DFT results

crystal; space group; case; functional; remark; γ_surf [J/m²]
CaLaAgTe3; P2_1/m, #11; (010) face, 8.7 Å thin film; LDA; doubtful: it includes the strain energy of another functional's geometry; 0.82